Calculated properties

CuGe2Ni2 (Pmma)
functional: SevenNet-l3i5 (machine-learned potential)
G_VRH: 44.07 GPa
polycrystalline Young's modulus (Hill): 119.8 GPa
largest normal-mode wavenumber at the simulation cell's Brillouin-zone center: 308.5 cm^-1
Poisson's ratio (Voigt–Reuss–Hill average): 0.360
aggregate compressional wave velocity VP: 4.954 km/s
transverse wave speed cT in a polycrystalline solid: 2.319 km/s

MnPdNi2 (I-4m2)
functional: MACE-MPA-0 (machine-learned potential)
remark: not the ground state
G_VRH: 69.51 GPa
polycrystalline Young's modulus (Hill): 181.9 GPa
elastic stiffness c11: 218.3 GPa
elastic stiffness c12: 145.2 GPa
elastic stiffness c13: 123.5 GPa
elastic stiffness c33: 206.6 GPa

ordered Hg0.5Zn0.5Te0.5Se0.5 (R3m)
functional: Stillinger-Weber (force field)
G_VRH: 19.13 GPa
polycrystalline Young's modulus (Hill): 51.47 GPa
elastic stiffness c11: 77.23 GPa
elastic stiffness c12: 41.55 GPa
elastic stiffness c13: 42.50 GPa
elastic stiffness c33: 94.40 GPa

CHfNZr (P3m1), 2 + 2 superlattice
functional: PET-MAD-S 1.6 (machine-learned potential)
G_VRH: 137.8 GPa
polycrystalline Young's modulus (Hill): 339.5 GPa
largest normal-mode wavenumber at the simulation cell's Brillouin-zone center: 692.5 cm^-1

BaO6SnSrZr (P4/mmm), 2 + 2 superlattice
functional: rigid-ion Morse (force field)
G_VRH: 97.45 GPa
polycrystalline Young's modulus (Hill): 244.9 GPa
elastic stiffness c11: 335.3 GPa
elastic stiffness c12: 85.21 GPa
elastic stiffness c13: 85.11 GPa
elastic stiffness c33: 326.3 GPa

Cd2Hg2S3Se3Zn2 (Pc), 2 + 2 superlattice
functional: PET-OMat-S (machine-learned potential)
G_VRH: 18.33 GPa
polycrystalline Young's modulus (Hill): 48.98 GPa

ordered Al0.5Ga0.5P (P-4m2), 2 + 2 superlattice
functional: GGA-PBE
G_VRH: 49.17 GPa
polycrystalline Young's modulus (Hill): 122.4 GPa
Poisson's ratio (Voigt–Reuss–Hill average): 0.244
Vickers hardness predicted by an empirical model: 7.425 GPa
aggregate compressional wave velocity VP: 6.785 km/s
transverse wave speed cT in a polycrystalline solid: 3.946 km/s

BaNbO6SrTi (P4/mmm), 2 + 2 superlattice
functional: SevenNet-0 (machine-learned potential)
G_VRH: 78.84 GPa
polycrystalline Young's modulus (Hill): 202.9 GPa
elastic stiffness c11: 283.4 GPa
elastic stiffness c12: 98.05 GPa
elastic stiffness c13: 98.69 GPa
elastic stiffness c33: 272.7 GPa

ordered AlP0.5As0.25Sb0.25 (Cm)
functional: GFN1-xTB (tight binding)
G_VRH: 28.58 GPa
polycrystalline Young's modulus (Hill): 75.51 GPa
largest normal-mode wavenumber at the simulation cell's Brillouin-zone center: 415.5 cm^-1

Ti2MoWCN (Imm2), 1 + 1 superlattice
functional: PET-OMAD-S (machine-learned potential)
G_VRH: 91.43 GPa
polycrystalline Young's modulus (Hill): 239.4 GPa
largest normal-mode wavenumber at the simulation cell's Brillouin-zone center: 714.9 cm^-1
Poisson's ratio (Voigt–Reuss–Hill average): 0.309
aggregate compressional wave velocity VP: 6.030 km/s
transverse wave speed cT in a polycrystalline solid: 3.168 km/s

AlInN3Y (P3m1)
functional: SevenNet-0 (machine-learned potential)
G_VRH: 69.37 GPa
polycrystalline Young's modulus (Hill): 184.6 GPa
elastic stiffness c11: 267.1 GPa
elastic stiffness c12: 146.2 GPa
elastic stiffness c13: 119.0 GPa
elastic stiffness c33: 331.8 GPa

AlGa4InP6 (P3m1), 1 + 1 superlattice
functional: MACE-MPA-0 (machine-learned potential)
G_VRH: 39.57 GPa
polycrystalline Young's modulus (Hill): 101.8 GPa
elastic stiffness c11: 137.4 GPa
elastic stiffness c12: 53.08 GPa
elastic stiffness c13: 45.82 GPa
elastic stiffness c33: 148.6 GPa

BaSrW2O6 (P4/mmm)
functional: PET-OMat-S (machine-learned potential)
G_VRH: 57.69 GPa
polycrystalline Young's modulus (Hill): 153.5 GPa
elastic stiffness c11: 248.2 GPa
elastic stiffness c12: 108.0 GPa
elastic stiffness c13: 100.8 GPa
elastic stiffness c33: 243.8 GPa

AlSb (F-43m)
functional: LDA
G_VRH: 32.24 GPa
polycrystalline Young's modulus (Hill): 81.26 GPa
elastic stiffness c11: 86.82 GPa
elastic stiffness c12: 41.41 GPa
elastic stiffness c44: 40.77 GPa
lab value: shear modulus = 32.5 GPa (isotropic average), Young's modulus = 79.4 GPa (zincblende, isotropic polycrystal average), C11 = 87.7 GPa (cubic), C12 = 44.2 GPa (ZnS type, single crystal, adiabatic), C44 = 40.76 GPa (single crystal, 298 K)

ordered ZrSSe0.25Te0.75 (Cm)
functional: SevenNet-0 (machine-learned potential)
G_VRH: 11.55 GPa
polycrystalline Young's modulus (Hill): 30.06 GPa
largest normal-mode wavenumber at the simulation cell's Brillouin-zone center: 288.0 cm^-1
Poisson's ratio (Voigt–Reuss–Hill average): 0.302
aggregate compressional wave velocity VP: 2.894 km/s
transverse wave speed cT in a polycrystalline solid: 1.542 km/s

AgCl2Na (Pmmm), 3 + 3 superlattice
functional: GGA-PBEsol
G_VRH: 11.22 GPa
polycrystalline Young's modulus (Hill): 30.61 GPa
Poisson's ratio (Voigt–Reuss–Hill average): 0.363
aggregate compressional wave velocity VP: 3.624 km/s
transverse wave speed cT in a polycrystalline solid: 1.678 km/s
elastic-constant Debye temperature TD: 203.9 K

ordered Ga1.5Al0.5NP (Cm)
functional: MACE-MPA-0 (machine-learned potential)
G_VRH: 41.15 GPa
polycrystalline Young's modulus (Hill): 106.5 GPa
Poisson's ratio (Voigt–Reuss–Hill average): 0.295
Vickers hardness predicted by an empirical model: 6.213 GPa
aggregate compressional wave velocity VP: 5.728 km/s
transverse wave speed cT in a polycrystalline solid: 3.090 km/s

ordered Hg0.5Mg0.5S (P63mc)
functional: PET-OMat-S (machine-learned potential)
G_VRH: 17.95 GPa
polycrystalline Young's modulus (Hill): 48.33 GPa
elastic stiffness c11: 78.22 GPa
elastic stiffness c12: 44.80 GPa
elastic stiffness c13: 34.98 GPa
elastic stiffness c33: 86.19 GPa

ordered Hf0.25Zr0.25Ti0.5Si0.5Ge0.5 (Pm), 1 + 1 superlattice
functional: PET-MAD-S 1.6 (machine-learned potential)
G_VRH: 79.69 GPa
polycrystalline Young's modulus (Hill): 197.5 GPa
largest normal-mode wavenumber at the simulation cell's Brillouin-zone center: 413.2 cm^-1
Poisson's ratio (Voigt–Reuss–Hill average): 0.239
aggregate compressional wave velocity VP: 5.741 km/s
transverse wave speed cT in a polycrystalline solid: 3.361 km/s

Fe6NiPt (P4/mmm), 1 + 1 superlattice
functional: PET-OMat-S (machine-learned potential)
remark: doubtful: it relaxed to a cell whose proportions differ from the given one's by over 8%
G_VRH: 49.09 GPa
polycrystalline Young's modulus (Hill): 131.4 GPa
elastic stiffness c11: 187.9 GPa
elastic stiffness c12: 84.92 GPa
elastic stiffness c13: 129.1 GPa
elastic stiffness c33: 159.5 GPa

Ag2AsBa2Bi (P-6m2), 1 + 1 superlattice
functional: PET-MAD-S 1.6 (machine-learned potential)
G_VRH: 26.00 GPa
polycrystalline Young's modulus (Hill): 64.45 GPa
largest normal-mode wavenumber at the simulation cell's Brillouin-zone center: 151.2 cm^-1
Poisson's ratio (Voigt–Reuss–Hill average): 0.239
aggregate compressional wave velocity VP: 3.289 km/s
transverse wave speed cT in a polycrystalline solid: 1.926 km/s

ordered MgTe0.5Se0.5 (P4/mmm), 1 + 1 superlattice
functional: SevenNet-l3i5 (machine-learned potential)
G_VRH: 30.01 GPa
polycrystalline Young's modulus (Hill): 76.01 GPa
Poisson's ratio (Voigt–Reuss–Hill average): 0.266
aggregate compressional wave velocity VP: 4.600 km/s
transverse wave speed cT in a polycrystalline solid: 2.596 km/s
elastic-constant Debye temperature TD: 298.9 K

diamond-cubic Ge (Fd-3m)
functional: GGA-PBEsol
G_VRH: 47.60 GPa
polycrystalline Young's modulus (Hill): 115.7 GPa
elastic stiffness c11: 113.9 GPa
elastic stiffness c12: 44.46 GPa
elastic stiffness c44: 58.78 GPa
lab value: shear modulus = 52 GPa (300 K), Young's modulus = 131.6 GPa (isotropic aggregate from single-crystal data), C11 = 128.5 GPa (300 K), C12 = 48.3 GPa (single crystal, 298 K, adiabatic), C44 = 67 GPa (single crystal, 293 K, ultrasonic)

CGePb4Sn2 (P-4m2), 1 + 1 superlattice
functional: PET-OMAD-S (machine-learned potential)
G_VRH: 11.57 GPa
polycrystalline Young's modulus (Hill): 31.82 GPa
elastic stiffness c11: 51.56 GPa
elastic stiffness c12: 37.57 GPa
elastic stiffness c13: 36.79 GPa
elastic stiffness c33: 55.47 GPa